[PBEsol] a CuInP2S6-type monolayer of CuSbP2S6, in a form with no polar shift, on the polar form's lattice (remark: not checked against measurements): energy relative to the polar phase = 194.40 meV per 10-atom cell